ordered MgMnAs0.5P0.5 [Pnma, orthorhombic] / DFT (PBE) / enthalpy of formation: -0.4 eV per atom
Mg14 Na1 Nb1 [P-6m2, hexagonal] / MACE-MPA-0 (machine-learned potential) / mean atomic volume: 23 Å3/atom
Cd3 Cu1 O8 Zn4 [Cm, monoclinic] / MACE-MPA-0 (machine-learned potential) / mean atomic volume: 14 Å3/atom
Al3 As1 Ga3 P5 [Pmm2, orthorhombic], uniaxially strained by -0.5% along [100] / DFT (PBE) / mean atomic volume: 21 Å3/atom